DFT results

r2SCAN gives TiMo7 in R-3m a bare intraband plasma frequency ħω_p of 6.28 eV, a minimum Drude plasma frequency over polarization directions of 6.15 eV, a first (lowest) plasmon energy of 11.12 eV, a plasmonic figure of merit −ε′/ε″ at 633 nm of 0.10, a solar absorptivity of the opaque material of 33 % and a T_lum (film thickness 10 nm) of 15 %.
r2SCAN gives ZnCuYCa in No. 216 a bare intraband plasma frequency ħω_p of 4.78 eV, a first (lowest) plasmon energy of 11.81 eV, a plasmonic figure of merit −ε′/ε″ at 633 nm of 0.46, a solar absorptivity of the opaque material of 38 %, a T_lum (film thickness 10 nm) of 51 % and an average imaginary part of the interband relative permittivity (800–2500 nm) of 24.
r2SCAN gives SnYLa in No. 139 a bare intraband plasma frequency ħω_p of 1.97 eV, a minimum Drude plasma frequency over polarization directions of 1.19 eV, a first (lowest) plasmon energy of 12.48 eV, a plasmonic figure of merit −ε′/ε″ at 633 nm of 0.01, a solar absorptivity of the opaque material of 53 % and a T_lum (film thickness 10 nm) of 34 %.
r2SCAN gives lanthanum metal (La) in No. 191 a bare intraband plasma frequency ħω_p of 4.37 eV, a minimum Drude plasma frequency over polarization directions of 3.80 eV, a first (lowest) plasmon energy of 8.69 eV, a plasmonic figure of merit −ε′/ε″ at 633 nm of 0.60, a solar absorptivity of the opaque material of 28 % and a T_lum (film thickness 10 nm) of 20 %.
r2SCAN gives zinc-blende cobalt mononitride a bare intraband plasma frequency ħω_p of 4.87 eV, a first (lowest) plasmon energy of 9.88 eV, a plasmonic figure of merit −ε′/ε″ at 633 nm of 0.54, a solar absorptivity of the opaque material of 32 %, a T_lum (film thickness 10 nm) of 19 % and an average imaginary part of the interband relative permittivity (800–2500 nm) of 49.
r2SCAN predicts that Sn2ZnAgCa in No. 119 has a bare intraband plasma frequency ħω_p of 4.56 eV, a minimum Drude plasma frequency over polarization directions of 3.85 eV, a first (lowest) plasmon energy of 12.29 eV, a solar absorptivity of the opaque material of 46 %, a T_lum (film thickness 10 nm) of 25 % and a hyperbolic window width of 0.28 eV.
r2SCAN gives ZnPtPd6 in No. 123 a bare intraband plasma frequency ħω_p of 5.11 eV, a minimum Drude plasma frequency over polarization directions of 5.03 eV, a first (lowest) plasmon energy of 22.82 eV, a plasmonic figure of merit −ε′/ε″ at 633 nm of 0.81, a solar absorptivity of the opaque material of 28 % and a T_lum (film thickness 10 nm) of 24 %.
r2SCAN predicts that YGa2Al in Cmcm has a bare intraband plasma frequency ħω_p of 3.55 eV, a minimum Drude plasma frequency over polarization directions of 3.13 eV, a first (lowest) plasmon energy of 14.37 eV, a plasmonic figure of merit −ε′/ε″ at 633 nm of 0.06, a solar absorptivity of the opaque material of 37 % and a T_lum (film thickness 10 nm) of 15 %.
r2SCAN gives PdRhMgSb in No. 216 a bare intraband plasma frequency ħω_p of 5.65 eV, a first (lowest) plasmon energy of 17.27 eV, a solar absorptivity of the opaque material of 44 %, a T_lum (film thickness 10 nm) of 40 % and an average imaginary part of the interband relative permittivity (800–2500 nm) of 15.
r2SCAN gives SnIn2 in No. 166 a bare intraband plasma frequency ħω_p of 8.23 eV, a minimum Drude plasma frequency over polarization directions of 7.30 eV, a first (lowest) plasmon energy of 12.03 eV, a plasmonic figure of merit −ε′/ε″ at 633 nm of 1.4, a solar absorptivity of the opaque material of 16 % and a T_lum (film thickness 10 nm) of 11 %.
r2SCAN gives AuAgLaCa in No. 216 a bare intraband plasma frequency ħω_p of 4.55 eV, a first (lowest) plasmon energy of 11.11 eV, a plasmonic figure of merit −ε′/ε″ at 633 nm of 0.38, a solar absorptivity of the opaque material of 41 %, a T_lum (film thickness 10 nm) of 49 % and an average imaginary part of the interband relative permittivity (800–2500 nm) of 26.
r2SCAN predicts that AgPt4Pd2 in No. 12 has a bare intraband plasma frequency ħω_p of 4.04 eV, a minimum Drude plasma frequency over polarization directions of 3.59 eV, a plasmonic figure of merit −ε′/ε″ at 633 nm of 0.99, a solar absorptivity of the opaque material of 23 %, a T_lum (film thickness 10 nm) of 20 % and a hyperbolic window width of 0.00 eV.
r2SCAN predicts that La2MgPd3Ga4 in P-4m2 has a bare intraband plasma frequency ħω_p of 4.22 eV, a minimum Drude plasma frequency over polarization directions of 2.66 eV, a first (lowest) plasmon energy of 12.99 eV, a plasmonic figure of merit −ε′/ε″ at 633 nm of 0.55, a solar absorptivity of the opaque material of 35 % and a T_lum (film thickness 10 nm) of 35 %.
r2SCAN gives Ga6IrLa in No. 123 a bare intraband plasma frequency ħω_p of 4.92 eV, a minimum Drude plasma frequency over polarization directions of 4.19 eV, a first (lowest) plasmon energy of 14.46 eV, a plasmonic figure of merit −ε′/ε″ at 633 nm of 0.13, a solar absorptivity of the opaque material of 38 % and a T_lum (film thickness 10 nm) of 24 %.
r2SCAN gives Al2Zr2Mg in No. 127 a bare intraband plasma frequency ħω_p of 2.02 eV, a minimum Drude plasma frequency over polarization directions of 1.94 eV, a first (lowest) plasmon energy of 15.06 eV, a plasmonic figure of merit −ε′/ε″ at 633 nm of 0.12, a solar absorptivity of the opaque material of 44 % and a T_lum (film thickness 10 nm) of 26 %.
r2SCAN predicts that AlNiGe in No. 129 has a bare intraband plasma frequency ħω_p of 5.27 eV, a minimum Drude plasma frequency over polarization directions of 4.04 eV, a first (lowest) plasmon energy of 18.29 eV, a solar absorptivity of the opaque material of 48 %, a T_lum (film thickness 10 nm) of 27 % and a hyperbolic window width of 0.00 eV.
r2SCAN gives AlGa3Cu4La2 in No. 115 a bare intraband plasma frequency ħω_p of 4.79 eV, a minimum Drude plasma frequency over polarization directions of 4.15 eV, a first (lowest) plasmon energy of 13.32 eV, a plasmonic figure of merit −ε′/ε″ at 633 nm of 0.16, a solar absorptivity of the opaque material of 38 % and a T_lum (film thickness 10 nm) of 32 %.
r2SCAN predicts that InMg2La3 in No. 123 has a bare intraband plasma frequency ħω_p of 2.90 eV, a minimum Drude plasma frequency over polarization directions of 2.78 eV, a first (lowest) plasmon energy of 10.60 eV, a plasmonic figure of merit −ε′/ε″ at 633 nm of 0.17, a solar absorptivity of the opaque material of 41 % and a T_lum (film thickness 10 nm) of 24 %.
r2SCAN gives Y2Pd in Pnma a bare intraband plasma frequency ħω_p of 2.52 eV, a minimum Drude plasma frequency over polarization directions of 1.81 eV, a first (lowest) plasmon energy of 12.12 eV, a plasmonic figure of merit −ε′/ε″ at 633 nm of 0.15, a solar absorptivity of the opaque material of 48 % and a T_lum (film thickness 10 nm) of 34 %.
r2SCAN predicts that MoV2Ti in No. 123 has a bare intraband plasma frequency ħω_p of 5.00 eV, a first (lowest) plasmon energy of 10.52 eV, a plasmonic figure of merit −ε′/ε″ at 633 nm of 0.03, a solar absorptivity of the opaque material of 37 %, a T_lum (film thickness 10 nm) of 18 % and an average imaginary part of the interband relative permittivity (800–2500 nm) of 47.
r2SCAN predicts that Au3In2Sn2 in C2/m has a bare intraband plasma frequency ħω_p of 6.61 eV, a minimum Drude plasma frequency over polarization directions of 5.22 eV, a first (lowest) plasmon energy of 11.50 eV, a plasmonic figure of merit −ε′/ε″ at 633 nm of 0.62, a solar absorptivity of the opaque material of 24 % and a T_lum (film thickness 10 nm) of 16 %.
r2SCAN gives Ir2NiCr in No. 47 a bare intraband plasma frequency ħω_p of 5.11 eV, a minimum Drude plasma frequency over polarization directions of 4.35 eV, a plasmonic figure of merit −ε′/ε″ at 633 nm of 0.36, a solar absorptivity of the opaque material of 28 %, a T_lum (film thickness 10 nm) of 12 % and a hyperbolic window width of 0.00 eV.
r2SCAN gives Au4AgPd4 in No. 139 a bare intraband plasma frequency ħω_p of 5.93 eV, a minimum Drude plasma frequency over polarization directions of 5.86 eV, a first (lowest) plasmon energy of 23.08 eV, a plasmonic figure of merit −ε′/ε″ at 633 nm of 0.47, a solar absorptivity of the opaque material of 35 % and a T_lum (film thickness 10 nm) of 28 %.
r2SCAN gives Al3Os2 in No. 139 a bare intraband plasma frequency ħω_p of 4.40 eV, a minimum Drude plasma frequency over polarization directions of 2.55 eV, a first (lowest) plasmon energy of 1.44 eV, an energy width of the transparent range above the plasmon of 0.00 eV, a solar absorptivity of the opaque material of 55 % and a T_lum (film thickness 10 nm) of 38 %.
r2SCAN predicts that SrCoGa5 in P4/mmm has a bare intraband plasma frequency ħω_p of 4.62 eV, a minimum Drude plasma frequency over polarization directions of 3.94 eV, a first (lowest) plasmon energy of 14.04 eV, a plasmonic figure of merit −ε′/ε″ at 633 nm of 0.14, a solar absorptivity of the opaque material of 36 % and a T_lum (film thickness 10 nm) of 14 %.
r2SCAN predicts that ZnCu2Pt in No. 59 has a bare intraband plasma frequency ħω_p of 6.46 eV, a minimum Drude plasma frequency over polarization directions of 6.22 eV, a first (lowest) plasmon energy of 13.20 eV, a plasmonic figure of merit −ε′/ε″ at 633 nm of 0.50, a solar absorptivity of the opaque material of 29 % and a T_lum (film thickness 10 nm) of 28 %.
r2SCAN predicts that Zn6AgMg2 in No. 12 has a bare intraband plasma frequency ħω_p of 6.34 eV, a minimum Drude plasma frequency over polarization directions of 5.74 eV, a first (lowest) plasmon energy of 11.40 eV, a plasmonic figure of merit −ε′/ε″ at 633 nm of 0.50, a solar absorptivity of the opaque material of 24 % and a T_lum (film thickness 10 nm) of 12 %.
r2SCAN gives AuCa2SrBa in No. 123 a bare intraband plasma frequency ħω_p of 2.92 eV, a minimum Drude plasma frequency over polarization directions of 2.76 eV, a first (lowest) plasmon energy of 3.80 eV, an energy width of the transparent range above the plasmon of 0.18 eV, a plasmonic figure of merit −ε′/ε″ at 633 nm of 1.2 and a solar absorptivity of the opaque material of 35 %.
r2SCAN gives Ga4InPd in No. 140 a bare intraband plasma frequency ħω_p of 4.89 eV, a minimum Drude plasma frequency over polarization directions of 4.10 eV, a first (lowest) plasmon energy of 13.83 eV, a plasmonic figure of merit −ε′/ε″ at 633 nm of 0.52, a solar absorptivity of the opaque material of 27 % and a T_lum (film thickness 10 nm) of 12 %.
r2SCAN predicts that Ru2Y2La in No. 127 has a bare intraband plasma frequency ħω_p of 3.20 eV, a minimum Drude plasma frequency over polarization directions of 2.71 eV, a first (lowest) plasmon energy of 10.04 eV, a solar absorptivity of the opaque material of 39 %, a T_lum (film thickness 10 nm) of 18 % and a hyperbolic window width of 0.00 eV.
r2SCAN predicts that NiHoGe2 in No. 63 has a bare intraband plasma frequency ħω_p of 4.65 eV, a minimum Drude plasma frequency over polarization directions of 3.60 eV, a first (lowest) plasmon energy of 16.78 eV, a solar absorptivity of the opaque material of 44 %, a T_lum (film thickness 10 nm) of 28 % and a hyperbolic window width of 0.00 eV.
r2SCAN+rVV10 gives MnCuTe2 in No. 115 a bare intraband plasma frequency ħω_p of 3.62 eV, a minimum Drude plasma frequency over polarization directions of 3.36 eV, a first (lowest) plasmon energy of 1.61 eV, an energy width of the transparent range above the plasmon of 0.28 eV, a solar absorptivity of the opaque material of 60 % and a T_lum (film thickness 10 nm) of 68 %.